crystal; system; theory; remark; core-level Co 2p3/2 binding energy (from the Fermi level, calibrated to one measured line) [eV]
uncovered (0001) face of cobalt; "surface Co atom (bonded to 9 Co, and to Cl of the adsorbate; 0.1 Å above the adsorbate-free surface's top heavy atom; one of 8 alike) beside the adsorbed product of the step TaCl5 → TaCl4* + Cl*, at a coverage of 1.19/nm²"; RPBE ΔSCF on r2SCAN+rVV10 geometries; "its lab check passed, but had no case like this; its calibration, in a metal, may not carry over; the product may have lower forms; about the mean of a spin-split line"; 778.08
bare Pt(111); "Co atom (in C11H10Co2O5; bonded to 4 C, and to 2 Pt of the surface) of the adsorbed product of the step CCTBA → CO* + C11H10Co2O5* (CCTBA dissociates at its Co-C bond), coverage 0.94 per nm²"; PBEsol ΔSCF on r2SCAN+rVV10 geometries; "its lab check passed, but had no case like this; the program warned about the relaxation's electronic state; its calibration, in a metal, may not carry over; the product may have lower forms; less sure for a transition metal in a compound"; 778.92